Computed values

## SrTaIr [#129]
DFT (r2SCAN) results
ρ_0λ along c: 120.7 10⁻¹⁶ Ω m²

## CaRuNiSi2 [#119]
DFT (r2SCAN) results
ρ_0λ along c: 13.53 10⁻¹⁶ Ω m²

## HfInSe [#129]
DFT (PBEsol) results
ρ_0λ along c: 48.81 10⁻¹⁶ Ω m²

## BaIrRhB2 [#119]
DFT (r2SCAN) results
remark: doubtful
ρ_0λ along c: 46.80 10⁻¹⁶ Ω m²

## Zr2W3Al [R-3m]
DFT (PBEsol) results
remark: doubtful
ρ_0λ along c: 12.18 10⁻¹⁶ Ω m²

## Sr4ZnAl [P4/mmm]
DFT (PBEsol) results
ρ_0λ along c: 33.84 10⁻¹⁶ Ω m²
Hill-averaged Poisson ratio: 0.209
longitudinal sound velocity v_l (polycrystalline): 3.426 km s⁻¹
transverse acoustic velocity v_T in polycrystalline form: 2.077 km s⁻¹
θ_D from elastic constants: 207.2 K

## Ti3WZn2 [#123], lattice fixed to that of Ti3WAl2
DFT (r2SCAN) results
ρ_0λ along c: 30.95 10⁻¹⁶ Ω m²

## SrIrNiP2 [#119]
DFT (r2SCAN) results
ρ_0λ along c: 23.14 10⁻¹⁶ Ω m²

## BaCuGa [P4/nmm]
DFT (PBEsol) results
ρ_0λ along c: 63.49 10⁻¹⁶ Ω m²

## LaNiGe [I41md]
DFT (r2SCAN) results
ρ_0λ along c: 36.02 10⁻¹⁶ Ω m²

## TiRuWN3 [P-6]
DFT (r2SCAN) results
ρ_0λ along c: 7.933 10⁻¹⁶ Ω m²

## MgRh2B2 [#139]
DFT (r2SCAN) results
ρ_0λ along c: 35.90 10⁻¹⁶ Ω m²